{"formula": "ordered GaTe₀.₅Se₀.₅", "case": "2D slab", "xc": "PBEsol", "remark": "doubtful", "ionization potential [eV]": 5.4}
{"formula": "ordered Ge₀.₁Si₀.₉", "sg": "Imm2", "xc": "Tersoff (force field)", "remark": "without LO-TO splitting", "top zone-centre optical mode [cm-1]": 532}
{"formula": "Hf2MnGa3", "sg": "Pbcm", "xc": "PBE", "unit cell dimension a [Å]": 9.632, "lattice parameter b [Å]": 7.695, "cell parameter along the c axis [Å]": 5.590}
{"formula": "1T-hafnium disulfide", "sg": "P3̄m1", "case": "biaxially strained by -3% in the (0001) plane, cell otherwise fixed", "xc": "PET-MAD-S 1.6+D3(BJ) (machine-learned potential)", "strain energy per atom [meV atom⁻¹]": 23.03, "average of the two in-plane principal stresses (tension taken as positive) [GPa]": -5.822}
{"formula": "gamma-indium monoselenide", "lab value": "band gap = 1.32 eV (rhombohedral, indirect)", "xc": "GLLB-SC", "calculated bandgap [eV]": 0.8}
{"formula": "Ga₅InPAs₅", "sg": "P3m1", "xc": "r2SCAN", "calculated min. direct gap [eV]": 0.512}
{"formula": "Pt₅Ca", "sg": "P6/mmm", "case": "at the lattice parameters of BaPt₅", "xc": "PBEsol", "⟨dNN⟩ [Å]": 2.763, "⟨dNN⟩ (Ca site, 18-fold coordination) [Å]": 3.400}
{"formula": "NiNa₂RbO₃", "sg": "Pmmn", "xc": "PBE+U", "largest atomic spin magnetic moment [Bohr magnetons]": 1.900}
{"formula": "TiGe", "sg": "F4̄3m", "case": "at the lattice parameters of SnGe", "xc": "PBE", "remark": "without LO-TO splitting", "top zone-centre optical mode [cm-1]": 183}
{"formula": "ordered Ge₀.₅Si₂.₅N₄", "sg": "I4̄", "case": "+1.5% (001) biaxial strain", "xc": "PBE", "calculated bandgap [eV]": 3.5}
{"formula": "PtIrO₄", "sg": "P3̄m1", "case": "-0.8% (0001) biaxial strain", "xc": "PBE+D3(BJ)", "DOS within ~0.2 eV of EF [states/eV per atom]": 0.440, "strain energy per atom [meV atom⁻¹]": 2.070, "average of the two in-plane principal stresses (tension taken as positive) [GPa]": -3.523}
{"formula": "Al₂Ni", "sg": "Fm3̄m", "case": "at the lattice parameters of RhAl₂", "xc": "PBEsol", "min. optical phonon freq. at Γ (imag. as negative) [cm-1]": 227.4}